We ran r2SCAN meta-GGA on orthorhombic silica (SiO$_2$) in #20 (external pressure of 4 GPa) and found that its longest distance from O to its first shell of neighbours is 1.615 Å and its change in volume is -13.48 %.